First-principles data

[PET-OMat-S (machine-learned potential)] Ti3CN2 in C2/m, -1% biaxial strain in the (001) plane: strain energy E_s = 3.339 meV per atom, average in-plane stress (tensile positive) = -5.542 GPa
[PBEsol] monoclinic Ge1 N8 Si5 in #9: hole effective mass (harmonic mean over directions) = 1.400 m₀
[WC] orthorhombic Mo1 Re1 S2 Te2 in #44, under biaxial strain of +1.2% in the (001) plane: calculated band gap = 0.00 eV
[PBEsol] orthorhombic O4 Sc1 Ta1 in #36: calculated lowest direct bandgap = 3.458 eV
[PBEsol] NaHF2 in R-3m, -3.6% uniaxial strain along [0001], other dimensions held: calculated band gap = 6.95 eV
[PBE] orthorhombic B7 V1 Y3 in #63: magnetic moment = 0.00 Bohr magnetons per atom
[MACE-MPA-0 (machine-learned potential)] hexagonal C2 Hf1 Si1 in #186 (remark: without LO-TO splitting): maximum zone-center phonon frequency (no LO-TO splitting) = 623 cm⁻¹
[PBE] orthorhombic Al3 In1 N4 in #38, Imm2-ordered: E_form = -0.94 eV/atom
[EAM (force field)] trigonal Al1 Cu1 Ni1 in #156 (remark: doubtful: it relaxed to a cell whose proportions differ from the given one's by over 8%): volume = 13.1 A^3/atom
[LAK] rhombohedral Ag3 Au3 Ga1 Sb1 in #160: electronic DOS in a window of about ±0.2 eV centered on the Fermi energy = 0.274 states/eV per atom
[PBE] trigonal Ba1 C1 Ge1 O1 in #156: electronic DOS in a window of about ±0.2 eV centered on the Fermi energy = 0.878 states/eV per atom, average electron speed at the Fermi level = 2.307 10⁵ m/s
[PBEsol] Fe4SbAs in P4mm, -1.2% biaxial strain in the (110) plane: ε_zz (z normal to the (110) plane) = 1.233 %